{"compound": "amorphous InGaO_x (In/Ga = 1/1)", "system": "O atom (bonded to 3 In and 1 Ga; 3.13 Å from the defect) at an O vacancy holding one H (charge +1; as H on metal; the missing O was bonded to 2 In and 1 Ga; nearest metals Ga at 1.7 Å, In at 2.2 Å, In at 2.3 Å, In at 3.6 Å and In at 3.7 Å)", "method": "r²SCAN", "remark": "not checked against measurements; a learned potential made the glass; without the cell's charged background, about 0.2 eV higher per unit of positive charge; with the core hole its sign may differ", "initial-state O 1s binding-energy shift (relative to its element's mean in the defect-free film) [eV]": 0.71, "initial-state O 1s binding-energy shift (relative to the same atom without the defect) [eV]": 0.09}
{"compound": "non-crystalline In–Ga–Zn oxide with [In]:[Ga]:[Zn] = 5:1:6", "system": "O atom (bonded to 3 In and 1 Zn; 2.64 Å from the defect) at interstitial H (charge +1; as a hydroxyl; nearest metals Zn at 2.4 Å, Ga at 2.6 Å, Zn at 2.6 Å, Zn at 2.7 Å and In at 2.8 Å)", "method": "r²SCAN", "remark": "not checked against measurements; a learned potential made the glass; without the cell's charged background, about 0.2 eV higher per unit of positive charge; with the core hole its sign may differ", "initial-state O 1s binding-energy shift (relative to its element's mean in the defect-free film) [eV]": 0.22, "initial-state O 1s binding-energy shift (relative to the same atom without the defect) [eV]": 0.06}
{"compound": "InGaZnO4 quenched into the amorphous state at 3 K ps⁻¹", "system": "O atom (bonded to 2 In and 1 Ga; 2.82 Å from the defect) at an O vacancy holding one H (charge -1; as H on metal; the missing O was bonded to 3 Ga; nearest metals Ga at 1.7 Å, Ga at 2.0 Å, Ga at 2.2 Å, Ga at 3.0 Å and Zn at 3.3 Å)", "method": "r²SCAN", "remark": "not checked against measurements; a learned potential made the glass; metals trap two of the electrons, and in HSE06 such forms are almost never as stable as charge +1; without the cell's charged background, about 0.2 eV higher per unit of positive charge; with the core hole its sign may differ", "initial-state O 1s binding-energy shift (relative to its element's mean in the defect-free film) [eV]": -0.85, "initial-state O 1s binding-energy shift (relative to the same atom without the defect) [eV]": 0.01}
{"compound": "amorphous InZnO_x (In/Zn = 1/5)", "system": "O atom (bonded to 1 In and 3 Zn; 3.23 Å from the defect) at an O vacancy holding one H (charge +1; as H on metal; the missing O was bonded to 4 Zn; nearest metals Zn at 1.9 Å, Zn at 2.0 Å, Zn at 2.2 Å, Zn at 2.3 Å and Zn at 2.7 Å)", "method": "r²SCAN", "remark": "not checked against measurements; a learned potential made the glass; without the cell's charged background, about 0.2 eV higher per unit of positive charge; with the core hole its sign may differ", "initial-state O 1s binding-energy shift (relative to its element's mean in the defect-free film) [eV]": 0.28, "initial-state O 1s binding-energy shift (relative to the same atom without the defect) [eV]": 0.07}
{"compound": "amorphous In-Zn oxide (In:Zn = 1:2)", "system": "O atom (bonded to 2 In and 2 Zn; 3.59 Å from the defect) at an O vacancy holding one H (charge -1; as H on metal; the missing O was bonded to 2 In and 2 Zn; nearest metals In at 1.9 Å, Zn at 2.1 Å, Zn at 2.1 Å, In at 2.2 Å and Zn at 3.5 Å)", "method": "r²SCAN", "remark": "not checked against measurements; a learned potential made the glass; it may ionize in a larger cell; metals trap two of the electrons, and in HSE06 such forms are almost never as stable as charge +1; without the cell's charged background, about 0.2 eV higher per unit of positive charge; with the core hole its sign may differ", "initial-state O 1s binding-energy shift (relative to its element's mean in the defect-free film) [eV]": -0.28, "initial-state O 1s binding-energy shift (relative to the same atom without the defect) [eV]": 0.02}
{"compound": "non-crystalline In–Ga–Zn oxide with [In]:[Ga]:[Zn] = 1:4:1", "system": "O atom (bonded to 1 In and 3 Ga; 2.92 Å from the defect) at an O vacancy holding two H (charge +2; as one H on metal and a hydroxyl; the missing O was bonded to 1 In, 1 Ga and 1 Zn; nearest metals Ga at 2.0 Å, In at 2.2 Å, Zn at 2.2 Å, Ga at 3.2 Å and Ga at 3.8 Å)", "method": "r²SCAN", "remark": "not checked against measurements; a learned potential made the glass; without the cell's charged background, about 0.2 eV higher per unit of positive charge; with the core hole its sign may differ", "initial-state O 1s binding-energy shift (relative to its element's mean in the defect-free film) [eV]": 0.23, "initial-state O 1s binding-energy shift (relative to the same atom without the defect) [eV]": 0.04}
{"compound": "amorphous Ga-Zn oxide (Ga:Zn = 2:1)", "system": "O atom (bonded to 3 Ga; 3.36 Å from the defect) at interstitial H (charge -1; as H on metal; nearest metals Ga at 1.6 Å, Ga at 2.5 Å, Ga at 2.9 Å, Ga at 3.0 Å and Ga at 3.2 Å)", "method": "r²SCAN", "remark": "not checked against measurements; a learned potential made the glass; usually not the lowest form at this charge; without the cell's charged background, about 0.2 eV higher per unit of positive charge; with the core hole its sign may differ", "initial-state O 1s binding-energy shift (relative to its element's mean in the defect-free film) [eV]": 0.73, "initial-state O 1s binding-energy shift (relative to the same atom without the defect) [eV]": 0.09}
{"compound": "amorphous InZnO_x (In/Zn = 2/1)", "system": "O atom (bonded to 2 In and 1 Zn; 2.88 Å from the defect) at interstitial H (charge -1; as a hydroxyl; nearest metals In at 2.4 Å, In at 2.6 Å, Zn at 2.7 Å, Zn at 2.7 Å and In at 2.8 Å)", "method": "r²SCAN", "remark": "not checked against measurements; a learned potential made the glass; it may ionize in a larger cell; metals trap two of the electrons, and in HSE06 such forms are almost never as stable as charge +1; without the cell's charged background, about 0.2 eV higher per unit of positive charge; with the core hole its sign may differ", "initial-state O 1s binding-energy shift (relative to its element's mean in the defect-free film) [eV]": 0.07, "initial-state O 1s binding-energy shift (relative to the same atom without the defect) [eV]": 0.23}